Relaxed structures from a DFT study of these cases, among others:
- the reaction OH(surface) + HCl(g) → Cl(surface) + H2O(g) on AlN(10-10), with one OH on each top Al and one H on each top N, after replacing 1.1 OH per nm² by Cl
- the reaction OH(surface) + 1/2 Cl2(g) → Cl(surface) + 1/2 O2(g) + 1/2 H2(g) on AlN(10-10), with one OH on each top Al and one H on each top N, after replacing 1.1 OH per nm² by Cl
- the reaction OH(surface) + HCl(g) → Cl(surface) + H2O(g) on AlN(10-10), with one OH on each top Al and one H on each top N, after replacing 2.2 OH per nm² by Cl
- the reaction OH(surface) + 1/2 Cl2(g) → Cl(surface) + 1/2 O2(g) + 1/2 H2(g) on AlN(10-10), with one OH on each top Al and one H on each top N, after replacing 2.2 OH per nm² by Cl
- the reaction OH(surface) + HCl(g) → Cl(surface) + H2O(g) on AlN(10-10), with one OH on each top Al and one H on each top N, after replacing 4.3 OH per nm² by Cl
- the reaction OH(surface) + 1/2 Cl2(g) → Cl(surface) + 1/2 O2(g) + 1/2 H2(g) on AlN(10-10), with one OH on each top Al and one H on each top N, after replacing 4.3 OH per nm² by Cl
- the removal of one surface atom as AlCl3(g) on AlN(10-10), with one OH on each top Al and one H on each top N, after replacing 4.3 OH per nm² by Cl
- the reaction OH(surface) + HCl(g) → Cl(surface) + H2O(g) on AlN(10-10), with one OH on each top Al and one H on each top N, after replacing 6.5 OH per nm² by Cl

They can include metastable forms and reference structures, such as a clean host or a free molecule. Learned potentials proposed many of the starting structures, and made any amorphous part.

The surface at one coverage (Al48ClH23N48O11), relaxed in r2SCAN+rVV10 with the first 66 atoms held:
131
Lattice="10.556 0 0 -4.6852 8.7729 0 0 0 33" pbc="T T F"
H 3.759 1.331 2
H 6.495 2.793 2.001
H -1.322 4.256 2
H 1.415 5.717 2.001
H 4.154 7.18 2
H -3.665 8.642 2.001
O 1.744 0.235 2.521
O 4.482 1.697 2.521
O 7.219 3.159 2.521
O -0.599 4.622 2.521
O 2.139 6.083 2.521
O 4.877 7.546 2.521
H 8.129 1.276 3.295
H 0.311 2.738 3.295
H 3.049 4.2 3.295
H 5.787 5.662 3.295
H -2.032 7.125 3.295
H 0.706 8.587 3.295
Al 1.777 6.558 4.15
Al 1.382 0.71 4.15
N 8.305 0.917 4.241
Al 4.12 2.172 4.15
N 0.487 2.38 4.241
Al 6.857 3.634 4.15
N 3.225 3.842 4.241
Al -0.961 5.096 4.15
N 5.963 5.304 4.241
N -1.856 6.766 4.241
Al 4.515 8.021 4.15
N 0.882 8.228 4.241
Al 6.636 0.75 5.088
N 3.014 0.944 5.072
Al -1.182 2.212 5.088
N 5.751 2.406 5.072
Al 1.556 3.675 5.088
N 8.489 3.868 5.072
Al 4.293 5.137 5.088
N 0.671 5.33 5.072
Al -3.525 6.599 5.088
N 3.409 6.792 5.072
Al -0.787 8.061 5.088
N -4.409 8.254 5.072
Al 0 -0.001 6.861
N 6.924 0.212 6.869
Al 2.738 1.462 6.861
N -0.894 1.675 6.868
Al 5.475 2.924 6.861
N 1.844 3.137 6.868
Al -2.343 4.386 6.861
N 4.582 4.599 6.869
Al 0.395 5.848 6.861
N -3.237 6.061 6.869
Al 3.133 7.31 6.861
N -0.499 7.523 6.869
Al 5.278 0.001 7.768
N 1.645 0.212 7.762
Al 8.015 1.463 7.768
N 4.383 1.675 7.762
Al 0.197 2.925 7.768
N 7.121 3.137 7.762
Al 2.935 4.387 7.768
N -0.697 4.599 7.762
Al 5.673 5.849 7.768
N 2.041 6.061 7.762
Al -2.145 7.311 7.768
N 4.778 7.523 7.762
Al 1.368 0.731 9.552
N 8.293 0.944 9.556
Al 4.105 2.194 9.552
N 0.473 2.404 9.555
Al 6.843 3.657 9.554
N 3.213 3.868 9.559
Al -0.974 5.118 9.553
N 5.95 5.332 9.565
Al 1.763 6.58 9.551
N -1.87 6.791 9.561
Al 4.503 8.041 9.553
N 0.872 8.256 9.554
N 3.014 0.944 10.449
N 0.673 5.329 10.449
Al 6.647 0.733 10.454
Al -1.172 2.195 10.457
N 5.751 2.409 10.455
Al 1.564 3.653 10.456
N 8.487 3.871 10.456
Al 4.302 5.115 10.462
Al -3.51 6.578 10.47
N 3.41 6.79 10.451
Al -0.774 8.044 10.454
N -4.406 8.251 10.454
Al -0.005 0.025 12.232
N 6.925 0.216 12.238
Al 2.725 1.478 12.232
N -0.894 1.675 12.24
Al 5.465 2.94 12.239
N 1.837 3.131 12.238
Al -2.347 4.404 12.241
Al 0.383 5.87 12.229
Al 3.116 7.333 12.227
N -0.49 7.53 12.231
N 4.577 4.597 12.262
N 7.318 6.06 12.277
N 1.662 0.182 13.082
N 4.396 1.648 13.081
N 7.138 3.108 13.083
N -0.678 4.574 13.079
N 2.056 6.036 13.078
N 4.787 7.507 13.073
Al 8.031 1.433 13.161
Al 0.203 2.899 13.171
Al 2.924 4.355 13.174
Al 5.668 5.846 13.155
Al -2.11 7.294 13.19
Al 0.607 8.751 13.163
H 1.46 0.53 14.027
H 4.191 1.98 14.03
H -0.874 4.94 14.021
H 1.85 6.387 14.021
H 4.59 7.853 14.02
H 6.979 3.403 14.051
O 8.215 0.87 14.789
O 0.367 2.303 14.789
O 2.998 3.727 14.789
O -1.744 6.771 14.787
O 0.848 8.202 14.79
Cl 5.83 5.329 15.243
H -0.996 7.188 15.232
H 8.926 1.26 15.311
H 1.076 2.697 15.31
H 1.571 8.605 15.286
H 3.589 4.135 15.428

The surface at one coverage (Al48Cl2H22N48O10), relaxed in r2SCAN+rVV10 with the first 66 atoms held:
130
Lattice="10.556 0 0 -4.6852 8.7729 0 0 0 33" pbc="T T F"
H 3.759 1.331 2
H 6.495 2.793 2.001
H -1.322 4.256 2
H 1.415 5.717 2.001
H 4.154 7.18 2
H -3.665 8.642 2.001
O 1.744 0.235 2.521
O 4.482 1.697 2.521
O 7.219 3.159 2.521
O -0.599 4.622 2.521
O 2.139 6.083 2.521
O 4.877 7.546 2.521
H 8.129 1.276 3.295
H 0.311 2.738 3.295
H 3.049 4.2 3.295
H 5.787 5.662 3.295
H -2.032 7.125 3.295
H 0.706 8.587 3.295
Al 1.777 6.558 4.15
Al 1.382 0.71 4.15
N 8.305 0.917 4.241
Al 4.12 2.172 4.15
N 0.487 2.38 4.241
Al 6.857 3.634 4.15
N 3.225 3.842 4.241
Al -0.961 5.096 4.15
N 5.963 5.304 4.241
N -1.856 6.766 4.241
Al 4.515 8.021 4.15
N 0.882 8.228 4.241
Al 6.636 0.75 5.088
N 3.014 0.944 5.072
Al -1.182 2.212 5.088
N 5.751 2.406 5.072
Al 1.556 3.675 5.088
N 8.489 3.868 5.072
Al 4.293 5.137 5.088
N 0.671 5.33 5.072
Al -3.525 6.599 5.088
N 3.409 6.792 5.072
Al -0.787 8.061 5.088
N -4.409 8.254 5.072
Al 0 -0.001 6.861
N 6.924 0.212 6.869
Al 2.738 1.462 6.861
N -0.894 1.675 6.868
Al 5.475 2.924 6.861
N 1.844 3.137 6.868
Al -2.343 4.386 6.861
N 4.582 4.599 6.869
Al 0.395 5.848 6.861
N -3.237 6.061 6.869
Al 3.133 7.31 6.861
N -0.499 7.523 6.869
Al 5.278 0.001 7.768
N 1.645 0.212 7.762
Al 8.015 1.463 7.768
N 4.383 1.675 7.762
Al 0.197 2.925 7.768
N 7.121 3.137 7.762
Al 2.935 4.387 7.768
N -0.697 4.599 7.762
Al 5.673 5.849 7.768
N 2.041 6.061 7.762
Al -2.145 7.311 7.768
N 4.778 7.523 7.762
Al 1.368 0.733 9.554
N 8.292 0.944 9.564
Al 4.106 2.194 9.553
N 0.474 2.407 9.567
Al 6.844 3.655 9.552
N 3.212 3.868 9.557
Al -0.972 5.116 9.553
N 5.952 5.331 9.551
Al 1.763 6.579 9.553
N -1.868 6.791 9.552
Al 4.5 8.043 9.554
N 0.869 8.253 9.556
N 5.754 2.402 10.449
Al -3.515 6.583 10.449
Al 6.642 0.726 10.462
N 3.013 0.946 10.453
Al 9.385 2.19 10.468
Al 1.573 3.655 10.468
N -2.064 3.863 10.45
Al 4.306 5.122 10.45
N 0.675 5.327 10.452
N 3.408 6.796 10.454
Al -0.779 8.041 10.454
N -4.412 8.26 10.457
Al -0.006 0.014 12.244
Al 2.734 1.48 12.24
Al 5.457 2.949 12.227
Al -2.356 4.413 12.224
N 4.591 4.608 12.221
Al 0.388 5.87 12.232
N -3.235 6.064 12.225
Al 3.12 7.32 12.241
N -0.503 7.519 12.23
N 6.915 0.204 12.257
N 9.657 1.671 12.281
N 1.852 3.138 12.265
N 1.666 0.182 13.081
N 4.403 1.649 13.082
N 7.13 3.12 13.07
N -0.689 4.579 13.07
N 2.055 6.028 13.088
N 4.795 7.493 13.083
Al 7.996 1.452 13.158
Al 0.211 2.926 13.171
Al 2.976 4.368 13.193
Al 5.694 5.82 13.152
Al -2.133 7.276 13.158
Al 0.578 8.74 13.178
H 1.509 0.487 14.048
H 4.202 2.025 14.02
H 6.934 3.471 14.016
H -0.888 4.923 14.018
H 1.85 6.362 14.037
H 4.633 7.78 14.054
O 3.405 3.868 14.779
O 5.943 5.281 14.777
O -1.98 6.686 14.778
O 0.613 8.077 14.778
Cl 8.068 0.884 15.237
Cl 0.538 2.468 15.225
H 4.169 4.287 15.194
H 6.675 5.676 15.267
H -1.263 7.072 15.295
H 1.168 8.479 15.451

The surface at one coverage (Al48Cl4H20N48O8), relaxed in r2SCAN+rVV10 with the first 66 atoms held:
128
Lattice="10.556 0 0 -4.6852 8.7729 0 0 0 33" pbc="T T F"
H 3.759 1.331 2
H 6.495 2.793 2.001
H -1.322 4.256 2
H 1.415 5.717 2.001
H 4.154 7.18 2
H -3.665 8.642 2.001
O 1.744 0.235 2.521
O 4.482 1.697 2.521
O 7.219 3.159 2.521
O -0.599 4.622 2.521
O 2.139 6.083 2.521
O 4.877 7.546 2.521
H 8.129 1.276 3.295
H 0.311 2.738 3.295
H 3.049 4.2 3.295
H 5.787 5.662 3.295
H -2.032 7.125 3.295
H 0.706 8.587 3.295
Al 1.777 6.558 4.15
Al 1.382 0.71 4.15
N 8.305 0.917 4.241
Al 4.12 2.172 4.15
N 0.487 2.38 4.241
Al 6.857 3.634 4.15
N 3.225 3.842 4.241
Al -0.961 5.096 4.15
N 5.963 5.304 4.241
N -1.856 6.766 4.241
Al 4.515 8.021 4.15
N 0.882 8.228 4.241
Al 6.636 0.75 5.088
N 3.014 0.944 5.072
Al -1.182 2.212 5.088
N 5.751 2.406 5.072
Al 1.556 3.675 5.088
N 8.489 3.868 5.072
Al 4.293 5.137 5.088
N 0.671 5.33 5.072
Al -3.525 6.599 5.088
N 3.409 6.792 5.072
Al -0.787 8.061 5.088
N -4.409 8.254 5.072
Al 0 -0.001 6.861
N 6.924 0.212 6.869
Al 2.738 1.462 6.861
N -0.894 1.675 6.868
Al 5.475 2.924 6.861
N 1.844 3.137 6.868
Al -2.343 4.386 6.861
N 4.582 4.599 6.869
Al 0.395 5.848 6.861
N -3.237 6.061 6.869
Al 3.133 7.31 6.861
N -0.499 7.523 6.869
Al 5.278 0.001 7.768
N 1.645 0.212 7.762
Al 8.015 1.463 7.768
N 4.383 1.675 7.762
Al 0.197 2.925 7.768
N 7.121 3.137 7.762
Al 2.935 4.387 7.768
N -0.697 4.599 7.762
Al 5.673 5.849 7.768
N 2.041 6.061 7.762
Al -2.145 7.311 7.768
N 4.778 7.523 7.762
N 0.477 2.406 9.549
Al 1.369 0.73 9.552
N 8.292 0.942 9.551
Al 4.107 2.193 9.554
Al 6.843 3.657 9.554
N 3.212 3.868 9.559
Al -0.975 5.12 9.554
N 5.948 5.329 9.564
Al 1.764 6.581 9.553
N -1.867 6.794 9.564
Al 4.502 8.04 9.552
N 0.87 8.256 9.56
Al -1.173 2.198 10.443
N -4.405 8.248 10.446
Al 6.651 0.734 10.459
N 3.016 0.942 10.453
N 5.752 2.409 10.457
Al 1.562 3.655 10.453
N -2.069 3.874 10.452
Al 4.302 5.114 10.464
N 0.67 5.333 10.456
Al 7.043 6.576 10.466
N 3.41 6.788 10.452
Al -0.773 8.043 10.464
Al 10.537 0.027 12.222
N 6.928 0.215 12.242
Al 2.722 1.482 12.231
N -0.89 1.68 12.203
Al 5.474 2.94 12.244
N 1.84 3.136 12.239
Al 8.206 4.394 12.244
Al 0.384 5.868 12.24
Al 3.126 7.337 12.231
N 4.573 4.591 12.267
N 7.318 6.054 12.266
N -0.495 7.528 12.264
N 1.652 0.192 13.069
N 4.39 1.653 13.077
N 7.143 3.096 13.086
N -0.676 4.568 13.082
N 2.057 6.042 13.076
N 4.793 7.501 13.068
Al 8.054 1.427 13.181
Al 0.196 2.885 13.154
Al 2.921 4.369 13.156
Al 5.67 5.842 13.177
Al -2.142 7.306 13.172
Al 0.617 8.77 13.168
H 1.448 0.527 14.019
H 4.234 1.941 14.049
H -0.846 4.873 14.047
H 1.901 6.358 14.041
H 4.592 7.883 14.006
H 6.978 3.399 14.054
O 8.471 0.887 14.751
O 0.301 2.249 14.759
H 9.253 1.308 15.137
Cl 2.944 3.793 15.23
Cl 5.852 5.267 15.214
Cl -1.844 6.818 15.217
Cl 1.034 8.383 15.211
H 0.89 2.656 15.399

The surface at one coverage (Al48Cl6H18N48O6), relaxed in r2SCAN+rVV10 with the first 66 atoms held:
126
Lattice="10.556 0 0 -4.6852 8.7729 0 0 0 33" pbc="T T F"
H 3.759 1.331 2
H 6.495 2.793 2.001
H -1.322 4.256 2
H 1.415 5.717 2.001
H 4.154 7.18 2
H -3.665 8.642 2.001
O 1.744 0.235 2.521
O 4.482 1.697 2.521
O 7.219 3.159 2.521
O -0.599 4.622 2.521
O 2.139 6.083 2.521
O 4.877 7.546 2.521
H 8.129 1.276 3.295
H 0.311 2.738 3.295
H 3.049 4.2 3.295
H 5.787 5.662 3.295
H -2.032 7.125 3.295
H 0.706 8.587 3.295
Al 1.777 6.558 4.15
Al 1.382 0.71 4.15
N 8.305 0.917 4.241
Al 4.12 2.172 4.15
N 0.487 2.38 4.241
Al 6.857 3.634 4.15
N 3.225 3.842 4.241
Al -0.961 5.096 4.15
N 5.963 5.304 4.241
N -1.856 6.766 4.241
Al 4.515 8.021 4.15
N 0.882 8.228 4.241
Al 6.636 0.75 5.088
N 3.014 0.944 5.072
Al -1.182 2.212 5.088
N 5.751 2.406 5.072
Al 1.556 3.675 5.088
N 8.489 3.868 5.072
Al 4.293 5.137 5.088
N 0.671 5.33 5.072
Al -3.525 6.599 5.088
N 3.409 6.792 5.072
Al -0.787 8.061 5.088
N -4.409 8.254 5.072
Al 0 -0.001 6.861
N 6.924 0.212 6.869
Al 2.738 1.462 6.861
N -0.894 1.675 6.868
Al 5.475 2.924 6.861
N 1.844 3.137 6.868
Al -2.343 4.386 6.861
N 4.582 4.599 6.869
Al 0.395 5.848 6.861
N -3.237 6.061 6.869
Al 3.133 7.31 6.861
N -0.499 7.523 6.869
Al 5.278 0.001 7.768
N 1.645 0.212 7.762
Al 8.015 1.463 7.768
N 4.383 1.675 7.762
Al 0.197 2.925 7.768
N 7.121 3.137 7.762
Al 2.935 4.387 7.768
N -0.697 4.599 7.762
Al 5.673 5.849 7.768
N 2.041 6.061 7.762
Al -2.145 7.311 7.768
N 4.778 7.523 7.762
Al 1.369 0.731 9.553
N 8.293 0.943 9.558
Al 4.106 2.193 9.553
N 0.474 2.406 9.558
Al 6.844 3.655 9.553
N 3.212 3.868 9.558
Al -0.974 5.117 9.553
N 5.95 5.33 9.558
Al 1.764 6.58 9.553
N -1.868 6.792 9.558
Al 4.502 8.042 9.553
N 0.87 8.254 9.558
Al 6.647 0.731 10.458
N 3.015 0.943 10.452
Al -1.171 2.193 10.458
N 5.752 2.405 10.452
Al 1.566 3.655 10.458
N -2.066 3.867 10.453
Al 4.304 5.118 10.458
N 0.672 5.33 10.453
Al -3.514 6.579 10.458
N 3.41 6.792 10.452
Al -0.776 8.042 10.458
N -4.408 8.254 10.452
Al -0.009 0.018 12.235
N 6.924 0.211 12.248
Al 2.728 1.481 12.234
N -0.894 1.673 12.247
Al 5.466 2.943 12.235
N 1.844 3.135 12.247
Al -2.353 4.404 12.235
N 4.582 4.597 12.247
Al 0.385 5.867 12.235
N -3.236 6.059 12.247
Al 3.123 7.329 12.235
N -0.499 7.522 12.247
N 1.661 0.185 13.072
N 4.397 1.649 13.071
N 7.136 3.109 13.072
N -0.682 4.571 13.071
N 2.055 6.035 13.072
N 4.794 7.495 13.07
Al 8.024 1.445 13.168
Al 0.206 2.907 13.168
Al 2.944 4.371 13.168
Al 5.682 5.832 13.167
Al -2.136 7.294 13.168
Al 0.6 8.758 13.168
H 1.497 0.492 14.039
H 4.234 1.954 14.038
H 6.971 3.416 14.039
H -0.847 4.878 14.038
H 1.892 6.341 14.04
H 4.63 7.802 14.038
Cl 8.3 0.929 15.201
Cl 0.479 2.394 15.202
Cl 3.213 3.865 15.203
Cl 5.954 5.319 15.201
Cl -1.861 6.779 15.201
Cl 0.865 8.26 15.206
